Simulation summary

Calculations on SbS7F48 (Im-3m) with rev-vdW-DF2 (remark: the magnetic order is undecided) yield a maximum local moment m_max of 0.13 μ_B, a spontaneous magnetization of 0.01 T and an absolute spin polarisation at the Fermi level of 57 %.
With r²SCAN, we obtain for Zn3SeS2 (P3m1) an atomic volume of 20.6 Å^3/atom.